crystal  case  method  remark  final-state contribution to the Zn 2p3/2 core-level shift relative to the substrate peak [eV]
hydroxyl-terminated wurtzite ZnO(0001) with bridging OH at a surface density of 5.6 nm⁻²  surface Zn atom (bonded to 3 O, and to O of the adsorbate; 1.3 Å below the adsorbate-free surface's top heavy atom) beside adsorbed atomic O, coverage 0.92 per nm²  r2SCAN ΔSCF on r2SCAN+rVV10 geometries  the slab has an unscreened polarization field; a bond of the surface opens  0.20